PBEsol run on B4PAsSb2 (Pmm2) (remark: without LO-TO splitting) finished: highest Γ-point phonon frequency = 699 cm-1
r2SCAN run on SrMnRhP2 (I-4m2) finished: E_form = -0.9 eV per atom
LDA run on Al2SSe2 (Cc) finished: calculated band-gap energy = 2.5 eV
mTASK run on Sc4S4TeSe (Imm2) (remark: doubtful) finished: electron effective mass m* = 2.49 m0
HSE06 run on RbAg3Te2 (P-3m1), (0001) plane strained biaxially by +1.6% finished: calculated band-gap energy = 2.4 eV
PET-OMAD-S (machine-learned potential) run on PtCu3 (Pm-3m), +1% uniaxial strain along [110] finished: cell volume per atom = 12 A^3/atom
EAM (force field) run on Ti3Ag (Pm-3n), (001) plane strained biaxially by -3% finished: total energy per atom referenced to zero strain = 24.03 meV/atom, average in-plane stress (σxx + σyy)/2 (tensile > 0) = -7.441 GPa
revTPSS run on SnMoS3Te (P3m1) finished: average DOS within approximately ±0.2 eV of the Fermi level = 0.127 states/eV per atom
r2SCAN run on ordered NaCuSe0.5Te0.5 (P-6m2) finished: cell volume per atom = 22 A^3/atom
SCAN run on BaWO3 (Pm-3m) finished: cell volume per atom = 13 A^3/atom
HSE06 run on ordered Cd0.75Hg0.25SbP (R3m) finished: calculated band-gap energy = 0.0 eV
rVV10 run on InGa2TeSe2 (P3m1), (0001) plane strained biaxially by +1.2% (remark: without LO-TO splitting) finished: highest Γ-point phonon frequency = 264 cm-1
HSE06 run on In5P4Sb (I-4m2) finished: calculated band-gap energy = 0.7 eV
PBEsol run on ordered In0.5Al0.25Ga0.25S (C2) finished: cell volume per atom = 26 A^3/atom
PBEsol run on TaTiMo10 (P-1) finished: vL (polycrystal) = 6.260 km/s, polycrystalline transverse sound velocity = 3.318 km/s, elastic Debye temperature θD = 443.1 K
PBEsol run on Eu2CdBi2 (Cmc2_1) finished: volumetric mass density = 8.909 g/cm3, mean distance to the closest neighbouring atom = 3.075 Å, lattice parameter a = 4.857 Å, lattice parameter b = 17.67 Å, c-axis lattice parameter = 7.248 Å, mean distance between the Eu site and its first-shell neighbors = 3.502 Å
r2SCAN+D3(BJ) run on BaLa2Hg3 (P4/mmm) finished: E_form = -0.6 eV per atom
PBEsol run on ordered Sc0.5In0.5N (P4/nmm) finished: electron effective mass m* = 0.29 m0
r2SCAN+D3(BJ) run on As3P (P-3m1) finished: E_form = 0.0 eV per atom
r2SCAN run on NiCuAl (Cmcm), (010) plane strained biaxially by -2.4% (remark: without LO-TO splitting) finished: highest Γ-point phonon frequency = 384 cm-1
PBEsol run on orthorhombic OsB2 (Pmmn), at 1.5 GPa finished: average DOS within approximately ±0.2 eV of the Fermi level = 0.205 states/eV per atom, intraband plasma frequency ωp (isotropic average) = 4.581 eV, direction-averaged ρλ = 15.12 10⁻¹⁶ Ω m²
HSE06 run on AgIn2 (Fm-3m) finished: average DOS within approximately ±0.2 eV of the Fermi level = 0.321 states/eV per atom, Fermi-surface average of vF = 14.59 10⁵ m/s
r2SCAN run on ordered AlP0.5Sb0.5 (P-4m2), (110) plane strained biaxially by -2% finished: lattice strain perpendicular to the (110) planes = 1.864 %
PET-OMAD-S (machine-learned potential) run on Ge2CdS2Te (P3m1) finished: C11 = 96.88 GPa, C12 = 45.20 GPa, C13 = 38.12 GPa, C33 = 70.56 GPa, C44 = -3.49 GPa